Computed values

Calculations on a neutral N atom on Sb's site in AlSb(110) surface without adsorbates (1.61 nm² cell) with r2SCAN+rVV10 (remark: this method missed its lab check) yield a segregation energy from the sixth atomic layer to the top atomic layer, negative if favourable of -0.97 eV, a segregation energy from the sixth atomic layer to the second atomic layer, negative if favourable of -0.62 eV, a segregation energy from the sixth atomic layer to the third atomic layer, negative if favourable of 0.04 eV and an E_seg(6→4), negative = favourable of -0.09 eV.

With r2SCAN+rVV10, we obtain for the etch step (*Si)(*SiH)2Si• + SF6(g) → (*Si)(*SiH)2SiF + SF5(g) (the dangling bond taking F from SF6) on Si(110) with a single hydrogen atom chemisorbed on each first-layer silicon atom (1.25 nm² cell) a Si-F distance at the transition state (a bond that the reaction forms) of 2.35 Å, a fluorine–sulfur separation in the transition state for the bond that breaks of 1.76 angstrom and a TS imag. freq. (lower limit) of 456 cm⁻¹.

Calculations on Ba_Al in AlSb (aluminum antimonide) (with the pure elements as reservoirs) with rev-vdW-DF2 with HSE06 band edges (remark: not converged with the cell's size; not checked against measurements) yield a defect formation energy E^f for a mid-gap Fermi level of 0.77 eV and a most stable charge state with the Fermi level at midgap of -1 e.

Calculations on the reaction O-ZnMe* + H2O → O-Zn(OH)* + CH4 (co-reactant's ligand exchange; following O-H* + ZnMe2 → O-ZnMe* + CH4; the grafted Zn is bonded to one O and two OH of the surface) on β-phase Ga2O3(010) surface after hydroxylation, with areal densities of 5.8 nm⁻² for terminal OH and 5.8 nm⁻² for bridging OH (1.37 nm² cell) with r2SCAN+rVV10 (remark: not checked against measurements) yield an adsorption energy of the reactant before it reacts (negative values mean binding) of -0.92 eV, an energy of the separated products relative to the separated reactants of -0.02 eV, a reaction energy from separated reactants to separated products, best site found of -1.17 eV, an E(adsorbed products) − E(separated reactants), before desorption of -0.34 eV and a ΔE_des of the gaseous product of 0.33 eV.

With rev-vdW-DF2//r2SCAN+rVV10, we obtain for the reaction SiH3CH3(g) → SiH2CH3* + H* (dissociative adsorption; SiH2CH3 goes to the C atom and H to the Si atom) at two bonded surface atoms (bare Si and bare C) on 4H-SiC(11-20) slab with the remaining surface sites capped by H atoms (1.07 nm² cell) (remark: not checked against measurements) a ΔE_ads of the pre-reaction complex (negative when bound) of -0.57 eV and a final-state energy referenced to the separated reactants of -2.59 eV.

With PW6B95-D3(BJ)//ωB97X-D3(BJ), we obtain for the reactant complex of the gas-phase oxidative addition IrCp(CO) + Cl2 → IrCpCl2(CO) (triplet) (remark: not checked against measurements; strong spin-orbit coupling is left out) a ΔH(298 K) relative to separated reactants of -4.8 kJ mol⁻¹.

Calculations on Ni_Hf in monoclinic hafnia (charge -2, 2 unpaired electrons, no free-carrier scattering, 1e20 defects/cm³, averaged over directions) with r2SCAN + T-matrix and Boltzmann transport (remark: this method missed its lab check on dopants that give free carriers; leaves out scattering by the defect's spin or reorientation; the host's anharmonic force constants fit less well than usual) yield a lattice thermal conductivity κL at 300 K in the mass-only approximation for defect scattering of 12.4 W m⁻¹ K⁻¹.

With binary-encounter-Bethe (BEB) theory on G0W0 levels//ωB97X-D3(BJ), we obtain for gaseous Si(CH2Ph)Cl3 (name: (benzyl)trichlorosilane) (remark: not checked against measurements) a total electron impact ionisation cross-section at 70 eV of 29.4 Å², a total electron impact ionisation cross-section at 100 eV of 28.2 Å², a total electron impact ionisation cross-section at 200 eV of 21.9 Å², a total electron impact ionisation cross-section at 500 eV of 12.6 Å² and a total electron impact ionisation cross-section at 1000 eV of 7.59 Å².

With r2SCAN molecular dynamics, we obtain for the recoil ejection of MoH from the surface of (110) surface of molybdenum, initially bare, with 14.3 hydrogen atoms added per square nanometer (kick along the outward normal to the group MoH as a whole with ligands that it shared with its neighbours, which has 10 Mo-Mo, 2 Mo-H and 2 H-Mo bonds to the surface and whose Mo lies 1.08 Å below the highest atom, 0.84 nm² cell at 0 K, one trajectory after a recoil of 8.426 eV) a ΔE_pot(t = 144.26 fs) of 7.44 eV and a ΔE_pot(t = 194.8 fs) of 7.63 eV.

With rev-vdW-DF2, we obtain for an isolated Ru adatom on the clean p(2×2) buckled-dimer Ge(100) surface (including any reaction with the surface) (remark: the same calculation in r2SCAN+rVV10 missed its lab check; an atom lies within the surface; it reacts with the surface, and a lower structure may well be missing) a binding energy relative to the free atom (positive = bound) of 6.84 eV.

Calculations on In2O3 (Ia-3) doped with fluorine to 4.8×10²⁰ cm⁻³ (1.04% of the oxygen sites) (periodic array of neutral dopants, at the undoped r2SCAN lattice, no spin-orbit coupling) with TASK on r2SCAN geometries (remark: the same calculation in HSE06 missed its lab check) yield a calculated shift in band-gap energy when the undoped host is given as many electrons, balanced by a uniform positive background charge of -0.025 eV, an absorption-edge upshift ΔE (undoped host + jellium, same electron concentration n) of 0.746 eV, a Drude effective mass of the pure host with as many conduction electrons on a homogeneous positive background of 0.344 m_e and a bare free-carrier plasmon energy of the impurity-free host with the same number of added electrons in jellium of 1.38 eV.

With r2SCAN+rVV10, we obtain for interstitial Zn in Ge4Se3S [P-1] (an ordered alloy) a shortest Zn–Se bond length, q = +2 of 2.40 angstrom and a shortest Zn–S bond length, q = 0 of 2.29 angstrom.

With LAK on r2SCAN geometries, we obtain for Te-doped AlAs (F-43m, 6.8×10²⁰ cm⁻³, 3.12% of As sites substituted) (periodic array of neutral dopants, at the undoped r2SCAN lattice, no spin-orbit coupling) (remark: not checked against measurements) a n/ND of 1.

Calculations on the CC(O)CC(CF2)O* → CCCC(CF2)O* + O* step on a η2-CuAl(001) slab with Al/Cu termination, Miller indices referred to axes b < c < a with r2SCAN+rVV10//rev-vdW-DF2 (remark: the same calculation in rev-vdW-DF2 missed its lab check; the surface itself rearranges) yield an activation barrier relative to the adsorbed reactant of 1.25 eV.

Calculations on Os2Al3 [I4/mmm] with r2SCAN (remark: not checked against measurements) yield a bulk ballistic G/A along [100] (T = 300 K) of 0.534 ×10¹⁵ S/m².

With rev-vdW-DF2, we obtain for the sublimation 1/2 Ga2(C6H15OSi)4H2(s) → GaC12H31O2Si2(g) (C6H15OSi has SMILES CC(C)(C)[Si](C)(C)[O-]) (molecular crystal, space group Pbcn, 4 formula units per primitive cell, hypothetical packing copied from the Al analogue) (remark: this method missed its lab check on differences between like compounds; this functional's sublimation energies depend on the pseudopotentials) an electronic sublimation energy (no vibrational corrections) of 177.5 kJ mol⁻¹ and a sublimation enthalpy at 298 K from the static energy with a −2RT correction of 172.6 kJ mol⁻¹.